Computed values

CrVO3 [R-3] by RPBE (remark: doubtful: it includes the strain energy of another functional's geometry) -> formation enthalpy -2.0 eV/atom
Rb2Mn3HfF12 [R-3m] by PBE+U -> formation enthalpy -3.3 eV/atom
full-Heusler VMn2Si by MACE-MPA-0 (machine-learned potential) -> formation enthalpy -0.6 eV/atom
Fe2CoPd [Pmmm] by PET-OMat-S (machine-learned potential) -> formation enthalpy 0.0 eV/atom